DFT results

Q: What does HSE give for delta-Pd₂Al₃ (pressure: 4.5 GPa) (remark: without LO-TO splitting)?
A: The highest phonon wavenumber at q = 0 (without LO–TO splitting) is 353 cm-1.

Task: estimate the r²SCAN result for CsAlSeS (Ama2, orthorhombic) (uniaxial [001] strain of -0.5%).
Answer: energy difference ΔE with respect to the unstrained lattice 0.030 meV atom⁻¹ and uniaxial normal stress (compression negative) -0.053 GPa

Q: What does r²SCAN give for CuAlCl₄ (I4̄, tetragonal)?
A: The D_calc is 2.585 g cm⁻³, the ⟨dNN⟩ is 2.183 Å, the length of lattice vector a is 5.455 Å, the unit-cell parameter c is 10.03 Å and the ⟨dNN⟩ (Al site, 4-fold coordination) is 2.155 Å.

Task: estimate the HSE12s+SOC result for LiAg2Si (Fm-3m).
Answer: theoretical bandgap 0.00 eV

Q: What does r²SCAN+D3(BJ) give for CaYC₄ (Cmmm, orthorhombic) (uniaxial ε_[001] = +3%, ε⊥ = 0)?
A: The theoretical bandgap is 0.00 eV.

Task: estimate the AM05 result for TiAgAl₂ (P4mm, tetragonal).
Answer: formation enthalpy -0.14 eV atom⁻¹

Task: estimate the r²SCAN result for BaRaPb₂F₈ (P4/mmm, tetragonal).
Answer: formation enthalpy -3.33 eV atom⁻¹

Q: What does HSE give for MoRh₃Al₂ (P4/mmm, tetragonal)?
A: The bulk modulus K is 248 GPa.

Q: What does GGA-PBEsol give for Zr₂In₂N (R3̄m, rhombohedral)?
A: The elastic constant C33 is 231.5 GPa, the elastic constant C44 is 37.95 GPa, the Voigt-Reuss-Hill Poisson ratio ν_VRH is 0.294, the polycrystalline P-wave velocity is 4.970 km s⁻¹, the speed of sound (shear waves, polycrystal) is 2.683 km s⁻¹ and the elastic Debye temperature θD is 335.3 K.

Task: estimate the r²SCAN result for GaBNAs (P6̄m2, hexagonal).
Answer: harmonic mean of the directional hole effective masses 0.190 m_e

Q: What does SCAN give for Ti₂N (P3̄m1, trigonal)?
A: The mean density of states in a window of roughly ±0.2 eV centred on EF is 0.954 states/eV per atom and the average vF is 2.347 10⁵ m/s.

Q: What does r²SCAN give for PdCu₃ (P6₃/mmc, hexagonal)?
A: The mean density of states in a window of roughly ±0.2 eV centred on EF is 0.317 states/eV per atom and the relative energy vs. the I4/mmm polymorph is -0.34 meV atom⁻¹.

Q: What does DD-RSH-CAM give for LiBaOH (P4/nmm, tetragonal)?
A: The theoretical lowest direct band-gap energy E_dir is 4.258 eV.

Q: What does r²SCAN give for SrScAgSe₃ (Cmcm, orthorhombic)?
A: The low-frequency dielectric constant is 27.2.

Q: What does HSE give for In₃Ga₂P₂Sb₃ (R3m, rhombohedral)?
A: The theoretical bandgap is 0.00 eV.

Q: What does GGA-PBEsol give for HfTaAsP (P6₃mc, hexagonal)?
A: The lowest zone-center optical phonon frequency (negative if imaginary) is 80.01 cm-1.